[HSE06] potassium silver tantalum sulfide KAg2TaS4 [Ama2]: calculated direct band gap = 3.01 eV
[r²SCAN] copper manganite [Imma]: highest magnetic moment on any atom = 3.28 μB, magnetization = 0.00 T, energy of the lowest non-ferromagnetic order relative to the ferromagnetic state = -12.2 meV per magnetic atom